{"formula": "decomposition of adsorbed cyclo[CH2CH2CH2CHCHCH] to adsorbed 1,3-cyclohexadiene and adsorbed H on Ru(10-11)", "case": "chd: 1,3-cyclohexadiene", "xc": "RPBE//rev-vdW-DF2", "activation barrier relative to the adsorbed reactant [eV]": 0.07}